Calculated properties

PBEsol run on C at the asymmetric 33.6° grain boundary (-2 -13 5)/(-3 -3 2) (Σ33) in bcc Mo, lowest-lying configuration found, 1.43 solute atoms nm⁻² (remark: not checked against measurements) finished: segregation energy from its most stable site in bulk Mo, mean per solute atom (negative if bound) = -2.41 eV